With r2SCAN-D4/SMD//B3LYP-D4, we obtain for the aqueous cleavage of the Si-Si bond of SiH2-SiH2 in the ring SiH2(SiH2)3 (a cluster model of amorphous silicon) by HF (3 further explicit waters, etchant at 1 mol/L, associative path) (remark: this method missed its lab check; the change with temperature is unreliable) a log10 k (Eyring, per bond, k in s⁻¹, 80 °C, 1 M etchant) of 1.4.

With r2SCAN-D4/SMD//B3LYP-D4, we obtain for OH⁻-induced Ge–Ge cleavage of GeH2(GeH3)-GeH3 in water (cluster model for Ge) (with 3 extra water molecules treated explicitly, 1 mol L⁻¹ etchant, direct pathway involving no adduct) (remark: this method missed its lab check; the change with temperature is unreliable; ωB97M-V's barriers for Ge and SiGe are far above those from measured etch rates) a log10 k (Eyring, per bond, k in s⁻¹, 80 °C, 1 M etchant) of -2.6.

Calculations on the wet-etch step in which aqueous OH⁻ breaks the Ge-H bond of SiGe (modeled as the cluster Ge(SiH3)3-H) (with 3 extra water molecules treated explicitly, 1 mol L⁻¹ etchant, direct pathway involving no adduct) with ωB97M-V/C-PCM//B3LYP-D4 (remark: this method missed its lab check; the change with temperature is unreliable; ωB97M-V's barriers for Ge and SiGe are far above those from measured etch rates) yield a log10 k (Eyring, per bond, k in s⁻¹, 80 °C, 1 M etchant) of -7.4.

Calculations on Si–O bond cleavage in Si(OH)3-OSiH3 (a cluster model of SiO2) by aqueous F⁻ in the presence of NH4⁺ (3 more waters included explicitly, 1 mol dm⁻³ etchant with its components already associated, proceeds associatively) with LC-ωPBE-D3(BJ)/SMD//B3LYP-D4 (remark: this method missed its lab check; the change with temperature is unreliable) yield a log10 of the Eyring rate constant per bond (s⁻¹) at 80 °C and 1 M preassociated etchant of 1.1.

With r2SCAN-D4/SMD//B3LYP-D4, we obtain for the cleavage of the Nb–O bond by HCl in water for the NbO(OH)2-ONbO(OH)2 cluster model of Nb2O5 (3 extra explicit H2O, [preassociated etchant] = 1 M, via initial coordination of the entering group to the metal) (remark: this method missed its lab check; the change with temperature is unreliable; the metal has fewer neighbors than in many solids, so may react far more easily than its film; the metal may hold too few waters; ωB97M-V's barriers on metals are below measured ones; forms with a further bridge, which can be much lower, were left out) a log10 of the Eyring rate constant per bond (s⁻¹) at 80 °C and 1 M preassociated etchant of 5.1.

Calculations on Ge-H hydrolysis of GeH(GeH3)F-H by H2O (Ge cluster model, aqueous) (+3 explicit H2O, pure H2O, associative) with LC-ωPBE-D3(BJ)/SMD//B3LYP-D4 (remark: this method missed its lab check; the change with temperature is unreliable; ωB97M-V's barriers for Ge and SiGe are far above those from measured etch rates) yield a log10 of the Eyring rate constant per bond (s⁻¹) in pure water at 80 °C of -9.3 and a log10 of the Eyring rate constant per bond (s⁻¹) in pure water at 160 °C of -6.8.

Calculations on the reaction of Si(OSiH3)(OH)F–OSiH3 (model compound for SiO2) with HF and the H3O⁺ ion that cleaves the Si–O linkage in water (3 more waters included explicitly, 1 mol dm⁻³ etchant with its components already associated, proceeds associatively) with LC-ωPBE-D3(BJ)/SMD//B3LYP-D4 (remark: this method missed its lab check; the change with temperature is unreliable) yield a log10 of the Eyring rate constant per bond (s⁻¹) at 80 °C and 1 M preassociated etchant of 2.5.

With ωB97M-V/C-PCM//B3LYP-D4, we obtain for HF2⁻ attack on a WO2(OH)-OWO2OH cluster representing WO3 with W–O bond rupture in aqueous medium (3 additional explicit water molecules, 1 M etchant, pathway in which the metal first binds the incoming group) (remark: this method missed its lab check; the change with temperature is unreliable; rough, as its top isn't a saddle; the metal has fewer neighbors than in many solids, so may react far more easily than its film; the metal may hold too few waters; ωB97M-V's barriers on metals are below measured ones; forms with a further bridge, which can be much lower, were left out) a log10 k (Eyring, per bond, k in s⁻¹, 80 °C, 1 M etchant) of 5.2.

With ωB97M-V/C-PCM//B3LYP-D4, we obtain for Ge–Si oxidation by HO2⁻(aq) in SiGe modeled as the GeH2(SiH3)-SiH3 cluster (explicit solvation by 3 extra waters, 1 molar etchant, oxidation in more than one elementary step) (remark: this method missed its lab check; the change with temperature is unreliable; ωB97M-V's barriers for Ge and SiGe are far above those from measured etch rates) a log10 k (Eyring, per bond, k in s⁻¹, 80 °C, 1 M etchant) of 6.0.

With r2SCAN-D4/SMD//B3LYP-D4, we obtain for the cleavage of the Mo–O bond by aqueous Cl⁻ in the MoO2(OH)-OMoO2OH cluster model of MoO3 (3 additional explicit water molecules, 1 M etchant, pathway in which the metal first binds the incoming group) (remark: this method missed its lab check; the change with temperature is unreliable; the metal has fewer neighbors than in many solids, so may react far more easily than its film; the metal may hold too few waters; ωB97M-V's barriers on metals are below measured ones; forms with a further bridge, which can be much lower, were left out) a log10 k (Eyring, per bond, k in s⁻¹, 80 °C, 1 M etchant) of 7.7.

With LC-ωPBE-D3(BJ)/SMD//B3LYP-D4, we obtain for aqueous Si–O hydrolysis (cluster: Si(OH)3-OSiH3, model for: SiO2, reagent: H2O, assisting species: HF) (1 M etchant, 3 more waters treated explicitly, associative channel) (remark: this method missed its lab check; the change with temperature is unreliable) a log10 k (Eyring, per bond, k in s⁻¹, 80 °C, 1 M etchant) of -2.0.

With LC-ωPBE-D3(BJ)/SMD//B3LYP-D4, we obtain for the breaking of the silicon-hydrogen bond in Si(GeH3)(SiH3)2-H (a molecular model of SiGe) by the F⁻ ion in water (1 M etchant, 3 more waters treated explicitly, associative channel) (remark: this method missed its lab check; the change with temperature is unreliable) a log10 k (Eyring, per bond, k in s⁻¹, 80 °C, 1 M etchant) of -8.9.

With ωB97M-V/C-PCM//B3LYP-D4, we obtain for the aqueous cleavage of the Si-C bond of Si(OH)3-CH2SiH3 (a cluster model of SiC or SiCO) by OH⁻ with N(CH3)4⁺ (3 more waters included explicitly, 1 mol dm⁻³ etchant with its components already associated, proceeds associatively) (remark: this method missed its lab check; the change with temperature is unreliable) a log10 of the Eyring rate constant per bond (s⁻¹) at 80 °C and 1 M preassociated etchant of -2.3.

Calculations on the aqueous oxidation of the Si-Ge bond of Si(GeH3)(OH)2-GeH3 (a cluster model of SiGe) by HO2⁻ (3 further explicit waters, etchant at 1 mol/L, multistep oxidation) with r2SCAN-D4/SMD//B3LYP-D4 (remark: this method missed its lab check; the change with temperature is unreliable; ωB97M-V's barriers for Ge and SiGe are far above those from measured etch rates) yield a log10 k (Eyring, per bond, k in s⁻¹, 80 °C, 1 M etchant) of 6.8.

With DLPNO-CCSD(T)/CBS//B3LYP-D4 plus ωB97M-V/SMD solvation, we obtain for OH⁻ attack on a Ge(SiH3)(OH)2-SiH3 cluster representing SiGe with Ge–Si bond rupture in aqueous medium (1 M etchant, 3 more waters treated explicitly, associative channel) (remark: this method missed its lab check; the change with temperature is unreliable; ωB97M-V's barriers for Ge and SiGe are far above those from measured etch rates) a log10 k (Eyring, per bond, k in s⁻¹, 80 °C, 1 M etchant) of -0.8.

Calculations on the aqueous cleavage of the Si-C bond of Si(OH)3-CH2SiH3 (a cluster model of SiC or SiCO) by HF2⁻ (no further explicit waters, etchant at 1 mol/L, associative path) with PBE0-D3(BJ)/SMD//B3LYP-D4 (remark: this method missed its lab check; the change with temperature is unreliable; B3LYP-D4 and ωB97M-V disagree, so the saddle may be misplaced; with so few waters the separated reactants lie too high, so the etchant seems too reactive) yield a log10 k (Eyring, per bond, k in s⁻¹, 80 °C, 1 M etchant) of -6.0.

Calculations on the aqueous cleavage of the Si-O bond of Si(OH)3-OPO(OH)2 (a cluster model of phosphosilicate glass) by acid hydrolysis with H3O⁺ (3 further explicit waters, etchant at 1 mol/L, associative path) with ωB97M-V/C-PCM//B3LYP-D4 (remark: this method missed its lab check; the change with temperature is unreliable; probably too high, as the hydronium must stay beside the bond) yield a log10 k (Eyring, per bond, k in s⁻¹, 80 °C, 1 M etchant) of 1.7 and a log10 k (Eyring, per bond, k in s⁻¹, 160 °C, 1 M etchant) of 1.5.

Calculations on the reaction of SiF3-H with F⁻ in water that breaks the Si–H bond (1 M etchant, 3 more waters treated explicitly, associative channel) with DLPNO-CCSD(T)/CBS//B3LYP-D4 plus ωB97M-V/SMD solvation (remark: this method missed its lab check; the change with temperature is unreliable) yield a log10 k (Eyring, per bond, k in s⁻¹, 80 °C, 1 M etchant) of -0.7.

Calculations on Si-H scission by H2O (aq., SiH(GeH3)F-H cluster for SiGe) (+3 explicit H2O, pure H2O, associative) with DLPNO-CCSD(T)/CBS//B3LYP-D4 plus ωB97M-V/SMD solvation (remark: this method missed its lab check; the change with temperature is unreliable) yield a log10 of the Eyring rate constant per bond (s⁻¹) in pure water at 80 °C of -1.2 and a log10 of the Eyring rate constant per bond (s⁻¹) in pure water at 160 °C of 0.0.

Calculations on the cleavage of the Si–O bond by HF in water for the Si(OSiH3)(OH)2-OSiH3 cluster model of SiO2 (1 M etchant, 4 more waters treated explicitly, associative channel) with ωB97M-V/C-PCM//B3LYP-D4 (remark: this method missed its lab check; the change with temperature is unreliable) yield a log10 k (Eyring, per bond, k in s⁻¹, 80 °C, 1 M etchant) of 0.7.

Calculations on the aqueous-phase scission of the Si-C linkage by HF in the Si(CH3)3-CH3 cluster representing a low-κ SiCOH dielectric (with 3 extra water molecules treated explicitly, 1 mol L⁻¹ etchant, direct pathway involving no adduct) with LC-ωPBE-D3(BJ)/SMD//B3LYP-D4 (remark: this method missed its lab check; the change with temperature is unreliable) yield a log10 k (Eyring, per bond, k in s⁻¹, 80 °C, 1 M etchant) of -12.1.

With r2SCAN-D4/SMD//B3LYP-D4, we obtain for the aqueous cleavage of the Ge-Ge bond of GeH2(GeH3)-GeH3 (a cluster model of germanium) by acid hydrolysis with H3O⁺ (3 further explicit waters, etchant at 1 mol/L, direct path with no adduct) (remark: this method missed its lab check; the change with temperature is unreliable; ωB97M-V's barriers for Ge and SiGe are far above those from measured etch rates) a log10 k (Eyring, per bond, k in s⁻¹, 80 °C, 1 M etchant) of -15.6 and a log10 k (Eyring, per bond, k in s⁻¹, 160 °C, 1 M etchant) of -12.0.

Calculations on HF2⁻ attack on a SiF3-OSiH3 cluster representing SiO2 with Si–O bond rupture in aqueous medium (1 M etchant, 3 more waters treated explicitly, associative channel) with r2SCAN-D4/SMD//B3LYP-D4 (remark: this method missed its lab check; the change with temperature is unreliable; rough, as its top isn't a saddle) yield a log10 k (Eyring, per bond, k in s⁻¹, 80 °C, 1 M etchant) of 8.1.

Calculations on the aqueous cleavage of the Si-O bond of Si(NHSiH3)(OSiH3)(OH)-OSiH3 (a cluster model of silicon oxynitride) by HF2⁻ (3 further explicit waters, etchant at 1 mol/L, associative path) with r2SCAN-D4/SMD//B3LYP-D4 (remark: this method missed its lab check; the change with temperature is unreliable) yield a log10 k (Eyring, per bond, k in s⁻¹, 80 °C, 1 M etchant) of 5.4.